crystal & system & method & remark & Ga 2p3/2 core ionization energy (relative to the vacuum level of the surface with no adsorbate, calibrated using one experimental peak) [eV] \\
\hline
bare a-InGaZnO₄ & Ga atom (in C2H6Ga; bonded to 2 C, and to 2 O of the surface) of reacted GaMe3 (split into C2H6Ga (on O) and CH3 (on Ga)), coverage 0.86 per nm² & PBEsol ΔSCF on r²SCAN+rVV10 geometries & its lab check passed, but had no case like this; one small patch, and a learned potential made the glass; its calibration, in a metal, may not carry over; other products may be lower & 1122.80 \\